low-density a-InGaZnO4 (ρ = 5.24 g/cm³), O atom (neighbours Zn at 1.93 Å (which has 4 O), In at 2.10 Å (6 O), Zn at 2.11 Å (5 O), In at 2.16 Å (5 O)), quenched structure 2, no defects, broadening of 1 eV, energy axis shifted so the ZnO peak matches experiment by r²SCAN with a full core hole (remark: such values missed their lab check; a learned potential made the glass) → O K-edge absorption onset at a cross section of 0.25 Mb 531.89 eV, spectral centroid Ec of the oxygen K-edge absorption in the range 528 to 548 eV 538.45 eV, photon energy of the 1st of 3 absorption maxima at the oxygen K edge 534.0 eV, O K-edge photoabsorption peak location (no. 2 of 3) 537.8 eV, O K-edge XANES peak position (peak 3 of 3) 540.3 eV